Task: estimate the optB88-vdW//rev-vdW-DF2 result for the dissociation step *CH2OH → *CH2 + *OH on the (10-11) facet of Ru (remark: not checked against measurements).
Answer: reaction energy with each species adsorbed separately -1.12 eV